Task: estimate the PBEsol result for Rh2S6Sr (No. 162).
Answer: bulk modulus 93 GPa

Q: What does SevenNet-0 (machine-learned potential) give for Hf2Ni3CuAl2 (P3m1)?
A: The bulk modulus is 153 GPa.

Task: estimate the PET-OMAD-S (machine-learned potential) result for Au3PS4 (No. 215).
Answer: bulk modulus 81 GPa

Q: What does r2SCAN give for AlGa2Hf (No. 123)?
A: The bulk modulus is 110 GPa.

Task: estimate the PBEsol result for LiLuSn2 (No. 129) (using the LuZnSn2 cell parameters).
Answer: bulk modulus 58 GPa

Q: What does PET-OMAD-S (machine-learned potential) give for Nb5In3 (Cmmm)?
A: The bulk modulus is 141 GPa.

Q: What does MACE-MPA-0 (machine-learned potential) give for Co5FeTi6 (No. 71)?
A: The bulk modulus is 161 GPa.

Task: estimate the SevenNet-l3i5 (machine-learned potential) result for Ca6IrO (No. 162).
Answer: bulk modulus 32 GPa

Task: estimate the PBEsol result for CoLaPt3Rh (No. 74) (remark: not the ground state).
Answer: bulk modulus 182 GPa

Task: estimate the r2SCAN result for Ir6TiV (No. 187).
Answer: bulk modulus 331 GPa

Q: What does PET-OMat-S+D3(BJ) (machine-learned potential) give for ordered K0.25Rb0.75LiTe (No. 2)?
A: The bulk modulus is 21 GPa.

Q: What does PET-OMat-S (machine-learned potential) give for B4P2AsSb (P3m1)?
A: The bulk modulus is 130 GPa.

Q: What does MACE-MPA-0 (machine-learned potential) give for AlLa2O6Ru (No. 148)?
A: The bulk modulus is 175 GPa.

Task: estimate the PBEsol result for ordered HgS0.25Te0.75 (No. 156).
Answer: bulk modulus 44 GPa

Q: What does r2SCAN give for Hg3I3P (No. 6) (using the Hg3AsI3 cell parameters)?
A: The bulk modulus is 14 GPa.

Q: What does PBEsol give for A15 SnV3?
A: The bulk modulus is 179 GPa.